Calculated properties

[HSE] interstitial C defect in the near-interface region of an Al2O3/4H-SiC(0001) stack, 3.1 Å past interface 1 into amorphous Al2O3 on the 4H-SiC(0001) Si face, bonds to 1 Al and 2 O when charged +2, to 4 Al when charged -4 (remark: one site in one model; includes a wider rearrangement of the stack; the defect moves or rebonds away from this site; its depth differs with its charge; this method missed its lab check): E(0/-3) − EV in terms of the 4H-SiC valence band edge = 1.73 eV, energy of the 4H-SiC CBM above the 0/-3 transition level = 1.41 eV, ε(0/-3) − E_VBM, a-Al2O3 = 3.62 eV, energy from the 0/-3 transition level up to the amorphous Al2O3 CBM = 1.82 eV
[HSE] silicon vacancy close to the interface between a SiO2 overlayer and 4H-SiC(1-100), at a depth of 2.1 Å in the 4H-SiC from interface 2, site bound to 4 C (remark: one site in one model; the defect moves or rebonds away from this site; includes a wider rearrangement of the stack; this method missed its lab check): E(+2/+1) − EV in terms of the 4H-SiC valence band edge = 1.16 eV, energy of the 4H-SiC CBM above the +2/+1 transition level = 1.98 eV, ε(+2/+1) − E_VBM, a-SiO2 = 3.65 eV, energy from the +2/+1 transition level up to the amorphous SiO2 CBM = 3.82 eV, E(+1/0) − EV in terms of the 4H-SiC valence band edge = 2.48 eV, energy of the 4H-SiC CBM above the +1/0 transition level = 0.65 eV